DFT results

| formula | system | method | remark | highest harmonic wavenumber of H [cm-1] | Bader charge of H [e] |
|---|---|---|---|---|---|
| an O vacancy holding one H in amorphous InGaZnO4 | charge -1, with H bonded to Ga at 1.63 Å, In at 2.24 Å, and 2.49 Å from the nearest O | r2SCAN | a learned potential made the glass; this method's wavenumbers just missed their lab check | 1661 | -0.47 |